When a single Ti adatom on 1.5% biaxially tensile-strained Al(111) is calculated with r2SCAN+rVV10, the distance to the nearest Al atom (at its lowest site) is 2.60 Å, the height above the clean surface's outermost atom (at its lowest site) is 1.95 Å, the Bader charge (at its lowest site) is 0.45 e and the magnitude of its Hirshfeld spin moment (at its lowest site) is 2.03 μB.